With PBEsol on r2SCAN geometries, we obtain for an extra Zr atom in amorphous TiSi (relaxed from the largest voids, mean over sites) (remark: the same calculation in r2SCAN missed its lab check; a learned potential made the glass; single hops understate the barrier to diffusion) a minimum migration energy for one hop of 2.47 eV and a dissolution energy at the saddle point of the lowest-barrier hop, relative to bulk Zr of 2.05 eV.
Calculations on an additional magnesium atom in the amorphous MoN matrix (relaxed from the largest voids, mean over sites) with r2SCAN (remark: this method missed its lab check; a learned potential made the glass; the glass settled further at some sites; single hops understate the barrier to diffusion) yield a minimum migration energy for one hop of 1.56 eV and a dissolution energy at the saddle point of the lowest-barrier hop, relative to bulk Mg of 0.63 eV.
With RPBE on r2SCAN geometries, we obtain for an additional silicon atom in the amorphous Ru80P20 matrix (relaxed from the largest voids, mean over sites) (remark: the same calculation in r2SCAN missed its lab check; a learned potential made the glass; some hops end in hardly any well; other atoms move most in some hops; single hops understate the barrier to diffusion) a minimum migration energy for one hop of 0.78 eV.
With RPBE on r2SCAN geometries, we obtain for an extra In atom in amorphous Cu50Zr50 (relaxed from the largest voids, mean over sites) (remark: the same calculation in r2SCAN missed its lab check; a learned potential made the glass; some hops don't start from their lowest state; some hops end in hardly any well; single hops understate the barrier to diffusion) a minimum migration energy for one hop of 0.72 eV.